Simulation summary

compound; space group; method; average linear coefficient of thermal expansion (CTE) at 1000 K [×10⁻⁶ K⁻¹]; average linear coefficient of thermal expansion (CTE) at 1300 K [×10⁻⁶ K⁻¹]
LiNbO3-type ZnSnO3; R3c; r2SCAN meta-GGA; 9.2; 9.3